CoC4N2H4Cl2 [Cmmm], sheet, 1 layer
functional: rVV10
maximum site-projected spin moment: 0.880 Bohr magnetons

trigonal Ba3FeTa2O9 [P-3m1, #164]
functional: r²SCAN+rVV10
maximum site-projected spin moment: 3.676 Bohr magnetons

triclinic FeTi2O5 [P-1, #2]
functional: DFT-r2SCAN
maximum site-projected spin moment: 3.607 Bohr magnetons

MgTe [F-43m], Na substituting for Mg, 1 in 16
functional: mBJ
maximum site-projected spin moment: 0.096 Bohr magnetons

orthorhombic ZnVO3 [Pnma, #62], (100) face, 7.7 Å film
functional: DFT-HSE06
maximum site-projected spin moment: 0.996 Bohr magnetons

monoclinic AgMnBr3 [C2/m, #12], (110) face, 11.5 Å film
functional: HISS
remark: doubtful: the result may have an error that comes from the set-up or the analysis
maximum site-projected spin moment: 4.704 Bohr magnetons

CuV2F12 [P-1]
functional: BEEF-vdW
maximum site-projected spin moment: 0.721 Bohr magnetons

Hf2VS4Te2, 2D sheet
functional: HISS
maximum site-projected spin moment: 1.832 Bohr magnetons

monoclinic Cs2Au2SnS4 [C2/c, #15], Ga_Sn, 1 in 4
functional: DFT (LDA)
remark: doubtful: the result may owe much to the strain of another method's geometry
maximum site-projected spin moment: 0.384 Bohr magnetons

orthorhombic In2VO5 [Cmcm, #63]
functional: DFT-HSE06
maximum site-projected spin moment: 0.851 Bohr magnetons

tetragonal K5PdO2Br [P4/mmm, #123], Ca_K (10-fold site), 1 in 20
functional: DFT-r2SCAN
maximum site-projected spin moment: 0.006 Bohr magnetons

orthorhombic UWB4 [Cmmm, #65]
functional: MS0
remark: doubtful
maximum site-projected spin moment: 0.724 Bohr magnetons

WCrO4 [Cmmm], (010) surface, 6.7 Å film
functional: HSE03
remark: not the ground state
maximum site-projected spin moment: 2.925 Bohr magnetons

cubic Cr4CoGaS8 [F-43m, #216]
functional: HSE12s
maximum site-projected spin moment: 3.226 Bohr magnetons

monoclinic In2GaSb3 [Cm, #8], neutral V_Ga, 30-atom cell
functional: DFT-HSE06
maximum site-projected spin moment: 0.110 Bohr magnetons

rhombohedral Mg12PSe11 [R3m, #160]
functional: HLE17
maximum site-projected spin moment: 0.363 Bohr magnetons

tetragonal V2SiO5 [I41/amd, #141]
functional: DFT-r2SCAN
maximum site-projected spin moment: 1.675 Bohr magnetons

monoclinic Na2Li2ZrO4 [C2/m, #12], neutral Li_i, 27-atom cell
functional: DFT-r2SCAN
maximum site-projected spin moment: 0.042 Bohr magnetons

orthorhombic CaVO3 [Pnma, #62], Cl_O (5-fold site), 8.33% Cl
functional: DFT-r2SCAN
remark: doubtful
maximum site-projected spin moment: 1.165 Bohr magnetons

tetragonal TaMn5Al4 [P4/mmm, #123]
functional: DFT-r2SCAN
maximum site-projected spin moment: 3.204 Bohr magnetons

monoclinic InVO4 [C2/m], Ir substituting for V (site 1 of 2), 1 in 4
functional: DFT-PBEsol
remark: doubtful: the result may have an error that comes from the set-up or the analysis
maximum site-projected spin moment: 0.747 Bohr magnetons

orthorhombic ErSeO3Cl [Pnma, #62], (010) face, 10.4 Å film
functional: DFT-PBEsol
maximum site-projected spin moment: 2.857 Bohr magnetons

SmSeO3Cl [Pnma], (010) surface, 3.6 Å film
functional: HISS
maximum site-projected spin moment: 4.862 Bohr magnetons

tetragonal Mn2B [I4/mcm, #140], Mo_Mn, 1 in 16
functional: DFT-PBEsol
remark: doubtful
maximum site-projected spin moment: 0.425 Bohr magnetons